Computed values

| Compound | Symmetry | System | Theory | Result |
|---|---|---|---|---|
| SnSe2O6 | P21/c, No. 14 | - | r²SCAN | Frohlich coupling (hole) 8.2; Frohlich coupling (electron) 4.0 |
| SiP2O7 | P63/m | holes | r2SCAN+SOC | Seebeck coefficient at 600 K (doping 1e+18 per cm³) 801 μV/K; Seebeck coefficient at 600 K (doping 1e+19 per cm³) 603 μV/K; Seebeck coefficient at 600 K (doping 1e+20 per cm³) 405 μV/K; Seebeck coefficient at 600 K (doping 1e+21 per cm³) 210 μV/K |